First-principles data

Pu2Pt(001) in Pnma, #62 (9.2 Å thick) was studied in LDA, where its surface energy γ equals 1.36 J/m2.

Within PBEsol, Al on the Ge site (AlGe) in Li2ZnGeS4 in Pc, #7 (substituted fraction x = 1/8) is found to have a calculated maximum bandgap in the neighbourhood of the Fermi energy of 2.590 eV and a calculated HOMO-LUMO energy gap ΔE_HL of 0.000 eV. In the lab, undoped Li2ZnGeS4 (β, monoclinic, Pc) shows a band gap of 3.49 eV.

A (110)-oriented film of Ta4WRu (ca. 9 Å thick) was studied in HSE12s, where its DOS within ~0.2 eV of E_F equals 0.580 states/eV per atom.

A neutral Ga monovacancy (VGa) (site 3 of 5) in InGa5Sb6 in P3m1, #156 (vs. pure elements, 48 atoms/cell) was studied in MACE-MPA-0 (machine-learned potential), where its formation enthalpy equals 1.42 eV.